Simulation summary

Compound & Space group & Case & Functional & ε$_{misfit}$ on Si(111) (best simple lattice match) [%] & Strain ε of the best symmetry-retaining coincidence lattice with Si(111) [%] & Misfit strain for the best simple symmetry-preserving match to Si(111) [%] & Minimum matching area on Si(111) within 2% lattice mismatch [Å²] \\
\hline
hexagonal GaSc$_2$Te & #194 & substrate: Si(111) & r2SCAN+rVV10 & 0.6 & 0.6 & 0.6 & 13 \\